First-principles data

NaBa5GeBiO2 (Pnnm), (100) facet / r2SCAN (remark: perhaps lowered by a distortion) / γ_surf 0.64 J/m²
BeZnSi2N4 (Pc), (10-1) facet / r2SCAN / γ_surf 2.29 J/m²
Ga2CaO4 (Fd-3m), (100) facet, another cut / r2SCAN (remark: may be polar) / γ_surf 1.35 J/m²
BiW2Se4Br3 (P312), (2-1-12) surface / r2SCAN / γ_surf 0.55 J/m²